First-principles data

TmPdAs (Pnma) | r2SCAN | formation energy from the elements -1.3 eV/atom
ordered CdSe$_{0.8}$S$_{0.2}$ (P3m1) | r²SCAN+rVV10 | bulk modulus 55 GPa
Y4In5Ga2 (P2/m) | r2SCAN | volume-normalized absorption cross section of a small nanosphere in water (400–700 nm) 14 μm²/μm³ | volume-normalized absorption cross section of a small nanosphere in water (700–1350 nm) 5.6 μm²/μm³
Sc$_{2}$Fe$_{2}$GeSiC (Cm) | r2SCAN | electric field gradient V$_{zz}$ at C -2.02 ×10²¹ V/m² | carbon electric field gradient (EFG) asymmetry parameter 0.51
Zr$_{3}$AlC$_{2}$ MAX phase | r2SCAN | reflectance at 450 nm 44 % | reflectance at 550 nm 45 % | reflectance at 633 nm 45 % | reflectance at 650 nm 45 %
Sr$_{3}$NbV$_{2}$O$_{9}$ (P2) | r²SCAN+U | m$_{e}$*[010] 7.4 m_e | effective mass of electrons at an angle of 11° to [101] 9.8 m_e
Sc$_{6}$PuO$_{12}$ (R$\bar{3}$) | r²SCAN+U | electric field gradient V$_{zz}$ at Sc -4.20 ×10²¹ V/m² | scandium electric field gradient (EFG) asymmetry parameter 0.50 | magnitude of e²qQ/h at the Sc site 22.3 MHz | highest nuclear quadrupole resonance frequency of scandium 4.66 MHz
CsPuVCl6 (P312) | r²SCAN+U+rVV10 shifted to the HSE06 gap | direct optical absorption onset E$_{onset}$ at 1 μm⁻¹ 5.46 eV | calculated energy difference ΔE (absorption onset minus band gap) 2.63 eV | direct optical absorption onset E$_{onset}$ at 10 μm⁻¹ 6.25 eV | α at 589 nm (direct transitions only) 0.00 per μm | theoretical maximum power conversion efficiency of a 0.5 μm thick solar cell from direct absorption 0.1 %
Rb$_{2}$KLaCl$_{6}$ (P2$_{1}$/c) | r²SCAN+rVV10 | average volume of rubidium atoms by Bader partitioning 29.1 Å³ | average volume of potassium atoms by Bader partitioning 20.8 Å³ | average volume of lanthanum atoms by Bader partitioning 20.6 Å³ | average volume of chlorine atoms by Bader partitioning 38.2 Å³
CuCrSbO6 (P42nm) | r²SCAN+U | electric field gradient V$_{zz}$ at Cu -0.90 ×10²¹ V/m² | copper electric field gradient (EFG) asymmetry parameter 0.59 | magnitude of e²qQ/h at the Cu site 4.77 MHz | highest nuclear quadrupole resonance frequency of copper 2.52 MHz | electric field gradient V$_{zz}$ at Cr -8.99 ×10²¹ V/m² | chromium electric field gradient (EFG) asymmetry parameter 0.34
Pd$_{3}$ZnSb$_{8}$ (R$\bar{3}$) | r2SCAN | real part of the dielectric function at 633 nm 1.3 | ε$_{2}$ at 633 nm 33
C9H17B10NO (P-1) | r²SCAN+rVV10 | average volume of carbon atoms by Bader partitioning 10.2 Å³ | average volume of hydrogen atoms by Bader partitioning 9.1 Å³ | average volume of boron atoms by Bader partitioning 6.0 Å³ | average volume of oxygen atoms by Bader partitioning 18.3 Å³ | average volume of nitrogen atoms by Bader partitioning 13.7 Å³
Mg3Ir2Si (Fd-3m) | r2SCAN | unscreened plasma energy of the conduction electrons 2.89 eV | lowest plasmon energy ħω_pl 19.39 eV | solar absorptance of an opaque sample 48 % | visible light transmission (VLT) through a 10 nm film 25 % | mean interband ε″ (800–2500 nm) 26
ScZrZn$_{2}$Ga$_{2}$ (P$\bar{3}$m1) | r2SCAN | volume-normalized absorption cross section of a small nanosphere in water (400–700 nm) 14 μm²/μm³ | volume-normalized absorption cross section of a small nanosphere in water (700–1350 nm) 5.4 μm²/μm³
AgSr3N (Pm-3m, no. 221) | r²SCAN+rVV10 | bulk modulus 42 GPa
Fe2AlSi (P4/mmm) | r2SCAN | ρλ figure of merit along the worst transport axis 10.0 ×10⁻¹⁶ Ω m² | transport spin polarization -16 %